Simulation summary

Li2Rb2TeSe (space group Imma, #74), -1% [001] uniaxial strain; HSE; V/N: 29.6 Å3/atom
Mg2SrBa2P4 (space group C2/m, #12); r²SCAN+rVV10; V/N: 26.1 Å3/atom
In2CoZr6 (space group P-62m, #189); HSE; V/N: 21.4 Å3/atom
MoWSc2 (space group P4mm, #99); r²SCAN+SOC; V/N: 19.6 Å3/atom